Calculated properties

the gas-phase protolysis IrCl3 + HCOOH → Ir(HCOO)Cl2 + HCl | ωB97X-D3(BJ) | first reactant's reacting Ir–Cl bond length 2.18 Å | first-reactant Mayer bond order for the Ir–Cl bond that undergoes reaction 1.14 | Hirshfeld partial charge on the Ir atom of the first reactant 0.28 e | bond distance d(H–O) (reactant 2, reacting bond) 0.97 Å | Mayer's bond order for the reacting hydrogen-oxygen bond in the second-listed reactant 0.95